* B5C2 in Aea2: derived from r²SCAN and from AFQMC on cohesion (with the RPA's size correction) AFQMC cohesive energy density 0.929 eV/Å³
* ScLiO2 in I41/amd, #141: derived from r²SCAN and from AFQMC on cohesion (with the RPA's size correction) AFQMC cohesive energy density 0.595 eV/Å³
* alpha-B in R-3m: derived from r²SCAN and from AFQMC on cohesion (with the RPA's size correction) AFQMC cohesive energy density 0.827 eV/Å³
* β-B2O3 in Cmc21: derived from r²SCAN and from AFQMC on cohesion (with the RPA's size correction) AFQMC cohesive energy density 0.893 eV/Å³
* wurtzite-derived BeCN2: derived from r²SCAN and from AFQMC on cohesion (with the RPA's size correction) AFQMC cohesive energy density 0.927 eV/Å³
* Mg2SiO4 in Cmc21: derived from r²SCAN and from AFQMC on cohesion (with the RPA's size correction) AFQMC cohesive energy density 0.649 eV/Å³